Calculated properties

Task: estimate the HISS result for a regular Si-O bond near the interface of SiO₂-covered Si₀.₅Ge₀.₅(001) strained to the Si lattice constant (0.6 Å into the Si0.5Ge0.5 from interface 1, total charge 0, reaction: Si-O + HF → Si-F + H-O) (remark: one path at one site in one model; not checked against measurements).
Answer: energy of the reaction-path starting point relative to the neutral site and HF at infinite separation 0.21 eV, energy at the top of the minimum-energy path relative to the unreacted neutral site and isolated HF 1.27 eV and final-state energy on the reaction path, measured from the unreacted neutral site and isolated HF 0.73 eV